First-principles data

Task: estimate the r2SCAN result for Y11Mg9Zn4 [Cmmm, No. 65].
Answer: 4d-projected electron count per Y site in the occupied bands 2.5, occupied Y 4d band center relative to the Fermi level -1.22 eV, 3d-projected electron count per Zn site in the occupied bands 9.9 and occupied Zn 3d band center relative to the Fermi level -7.26 eV